HSE06 run on wurtzite GaAs, +6.75% shear strain between [0001] and [11-20] finished: calculated Eg^dir = 1.095 eV, strain energy = 12.51 meV/atom, τ = 2.576 GPa; vs experiment: unstrained GaAs (cubic, F-43m): band gap 1.4 eV (298 K)
optB86b-vdW run on rhombohedral Ba2NiGe (space group R3m, #160) finished: volume per atom = 34.5 A^3/atom